Simulation summary

trigonal Hg2 S1 Te2 Zn1 [P3m1, no. 156]
functional: HSE06
remark: doubtful: it includes the strain energy of another functional's geometry
energy of formation: -0.32 eV per atom